Simulation summary

1. PtOsW (Pnma), wavelength: 633, thickness: 10: DFT-r2SCAN C* value in CIELAB colour space 2, integrated solar absorptance A_sol of an optically flat surface 40 %, luminous transmittance in daylight (10 nm film) 10 %, width of the photon-energy interval showing hyperbolic behaviour 0.00 eV, variation of reflectance R with polarisation at 633 nm 1 points
2. Hf4SrO9 (I-4): DFT-r2SCAN formation energy from the elements -3.62 eV per atom
3. MnNiSb (F-43m): DFT-r2SCAN density ρ 7.01 g cm⁻³, signed distance to the hull of all other phases (positive above) 414 meV atom⁻¹, atomisation energy per atom 3.44 eV per atom, total density of states (TDOS) at E_F 0.42 per eV per atom; vs experiment: density = 7530 kg/m³ (C1_b half-Heusler)
4. ReSr2LiO6 (P21/c): DFT-r2SCAN formation energy from the elements -2.58 eV per atom